GaAs, beryllium-vacancy pair (Be_Ga–V_As), charge +2, C3v symmetry, local vibrational mode: the highest of 2, 2-fold degenerate / HSE06 at r2SCAN's lattice / harmonic wavenumber for a supercell of 64 lattice sites with single-k-point sampling: 583 cm-1
pristine α-Al₂O₃(11̄02), S atom (in C2H5S; bonded to C, and to Al of the surface; accepting an H bond from O) of reacted EtSH (split into C2H5S (on Al) and H (on O)), adsorbate coverage of 0.82 per nm² / PBEsol ΔSCF on r2SCAN+rVV10 geometries (remark: its lab check passed, but had no case like this; other products may be lower) / binding energy E_b of the sulfur 2p3/2 level with respect to the vacuum level of the surface without adsorbates (calibrated to one measured line): 166.81 eV
regular Si atom (as a self-trapping site) near the interface of HfO2/SiO2 on Si(110), 2.4 Å into the amorphous SiO2 from interface 1, the upper (110) face of Si against SiO2, at a site bonded to 4 O, Fermi level at the VBM of Si / DFT-HSE06 (remark: one site in one model; not checked against measurements) / formation energy relative to the as-built neutral site at charge 0: 0.00 eV
bare Ir(111), ordered monolayer of the amine C12H27N (R-NH2 → RNH2*, R = dodecyl), 4.49 molecules per nm², 2 per cell / BEEF-vdW on rev-vdW-DF2 geometries (remark: not checked against measurements) / work function of the bare surface: 5.72 eV
short-circuited TiN(111)/Pca2_1-ZrO₂(001)/TiN(111) heterostructure with each electrode terminated by its Ti plane, 8 cation planes thick, rock-salt TiN strained to fit the film, abrupt single-domain model, polarization counted from cubic fluorite, with 1/2 O removed and 1/2 F added for each outermost cation at its top interface, polarized away from the top interface, at the interface that the polarization points away from / r2SCAN+rVV10 (remark: not checked against measurements) / density of atomic contacts across the interface between film-side Zr and electrode-side Ti: 23.8 per nm² / min. contact length (film Zr to electrode Ti): 3.11 Å / ⟨d⟩ of Zr(film)–Ti(electrode) contacts: 3.45 Å
intermediate in the gas-phase ligand-exchange reaction Sc(CH₃)₂Br + Al(CH₃)₃ → Sc(CH₃)₃ + Al(CH₃)₂Br, spin multiplicity 1, containing both the breaking and the forming bonds / ωB97X-D3(BJ) / aluminum–bromine distance for the bond that the reaction forms: 2.51 Å / Al-Br MBO (bond formed on reaction): 0.47
Ta self-diffusion along the Σ3 (112)[1-10] symmetric tilt grain boundary in bcc Ta / DFT-PBEsol (remark: the same calculation in r2SCAN missed its lab check) / energy barrier for tantalum-vacancy migration parallel to [11̄0]: 0.73 eV / energy barrier for tantalum-vacancy migration parallel to [111̄]: 0.40 eV / E_m of the Ta self-interstitial along [11̄0]: 1.21 eV / E_m of the Ta self-interstitial along [111̄]: 0.00 eV
α-Ga₂O₃ (R-3c) doped with Mo on 6.25% of the Ga sites (2.6×10²¹ cm⁻³), neutral dopants arranged periodically, fixed undoped r2SCAN cell, without spin-orbit interaction / TASK on r2SCAN geometries (remark: not checked against measurements) / mean energy of the majority-spin Mo d level in the conduction band above the valence band edge: 7.14 eV / bottom of the Mo d level in the majority-spin channel of the conduction band, relative to the valence band maximum: 6.80 eV / top of the molybdenum d level, majority spin, in the conduction band, above the valence band edge: 7.59 eV / filling fraction of the majority-spin Mo d state in the conduction band: 0.0 % / Mo weight of the majority-spin Mo d level in the conduction band: 54 %
P42/nmc HfO₂ containing 3.12 cation% La, 3.12 cation% Y and compensating vacancies on 1.56% of O sites, cell and ions relaxed to zero stress, single Hf₃₀LaYO₆₃ SQS cell / DFT-HSE06 (remark: the same calculation in r2SCAN+rVV10 missed its lab check; the tetragonal cell is distorted, and is tetragonal only on average) / one third of the trace of the static dielectric tensor at fixed strain: 29.8 / smallest eigenvalue of the static ε_r tensor at zero strain change: 21.3 / median principal value of the static relative permittivity tensor, constant strain: 30.7 / largest eigenvalue of the static dielectric tensor at fixed strain: 37.3
4H-SiC in P63mc, Hg on Si's site, 4H polytype, charge -1, spin 1/2, on the hexagonal site of Si, about C1 symmetry, nucleus: Hg with 4 C at 2.15 to 2.22 Å, part of the defect, 2.22 Å from the atom with the most spin / r2SCAN on HSE06 geometries (remark: the isotropic part lacks core polarization) / isotropic ¹⁹⁹Hg hyperfine coupling a: -796 MHz / anisotropic ¹⁹⁹Hg hyperfine constant b (A∥ = a + 2b): 171 MHz
alpha-quartz SiO2 in P3221, Au on Si's site, in its lowest form at each charge / DFT-HSE06 (remark: the supercell may bias an open shell's anisotropy; not checked against measurements) / slope of defect formation energy vs. (001) biaxial tensile strain, charge state +1, Fermi level at VBM: -14 meV/% / lowest slope of formation energy vs. tensile strain among defect orientations, uniaxial stress along [100], charge +1, Fermi level at the valence band maximum: -30 meV/% / formation energy change per unit tensile strain under [100] uniaxial stress, highest value over orientations, q = +1, E_F at the valence band maximum: 33 meV/%
Nb in Im-3m, cleavage on the (211) plane, with a stepped cut in a cell of 2.86 × 9.34 Å / r2SCAN+rVV10 on r2SCAN geometries (remark: not checked against measurements; r2SCAN probably overstates the clean faces' magnetism) / relaxed W_sep (two-surface total, lowest-energy r2SCAN geometry found): 5.44 J m-2